{"formula": "CaLaZn₂As₂", "sg": "P3̄m1, no. 164", "xc": "PBEsol", "frequency of the lowest Γ-point optical mode (negative values denote imaginary frequencies) [cm^-1]": 90.08, "ρph(300 K) in the ab plane [micro-ohm cm]": 93.69, "e-ph resistivity at 300 K (I ∥ c) [micro-ohm cm]": 131.6, "total EPC strength λ": 0.857, "electron mean free path at 300 K [nm]": 2.017}
{"formula": "RuRhGa₂", "sg": "P4/mmm, no. 123", "xc": "PET-OMat-S (machine-learned potential)", "frequency of the lowest Γ-point optical mode (negative values denote imaginary frequencies) [cm^-1]": 101.8}
{"formula": "Ba4MgSn", "sg": "P4/mmm", "xc": "SevenNet-0 (machine-learned potential)", "frequency of the lowest Γ-point optical mode (negative values denote imaginary frequencies) [cm^-1]": 19.54}
{"formula": "Li₃Ti₃Ir₃SnSi₂", "sg": "Imm2, no. 44", "case": "+2.25% biaxial strain in the (100) plane", "xc": "HSE06", "frequency of the lowest Γ-point optical mode (negative values denote imaginary frequencies) [cm^-1]": 102.5}
{"formula": "ZrSn3O8", "sg": "Pmmm", "xc": "PET-OMAD-S (machine-learned potential)", "frequency of the lowest Γ-point optical mode (negative values denote imaginary frequencies) [cm^-1]": 43.80}
{"formula": "SrCuGe", "sg": "I4₁md, no. 109", "xc": "PET-MAD-S 1.6 (machine-learned potential)", "frequency of the lowest Γ-point optical mode (negative values denote imaginary frequencies) [cm^-1]": 88.05}
{"formula": "CsI2", "sg": "C2/m", "case": "-1% biaxial strain in the (100) plane", "xc": "PBEsol", "frequency of the lowest Γ-point optical mode (negative values denote imaginary frequencies) [cm^-1]": 13.04, "ε∞ (isotropic average)": 4.702, "mean long-wavelength refractive index": 2.168}
{"formula": "Pb2CdSn2S5", "sg": "R-3m", "case": "-0.75% biaxial strain in the (0001) plane", "xc": "PBEsol", "frequency of the lowest Γ-point optical mode (negative values denote imaginary frequencies) [cm^-1]": 39.46}
{"formula": "In₂GaAlP₄", "sg": "Cm, no. 8", "case": "-1.2% biaxial strain in the (100) plane", "xc": "PBEsol", "frequency of the lowest Γ-point optical mode (negative values denote imaginary frequencies) [cm^-1]": 57.81}
{"formula": "ScTaO4", "sg": "I41/amd", "xc": "PET-OMAD-S (machine-learned potential)", "frequency of the lowest Γ-point optical mode (negative values denote imaginary frequencies) [cm^-1]": -96.09}
{"formula": "Mg₂Sc₆O", "sg": "Fm3̄m, no. 225", "xc": "LDA", "frequency of the lowest Γ-point optical mode (negative values denote imaginary frequencies) [cm^-1]": 58.08}
{"formula": "KAg₃ZrSe₄", "sg": "P4̄3m, no. 215", "case": "+0.8% uniaxial strain along [110]", "xc": "PBEsol", "frequency of the lowest Γ-point optical mode (negative values denote imaginary frequencies) [cm^-1]": 41.57}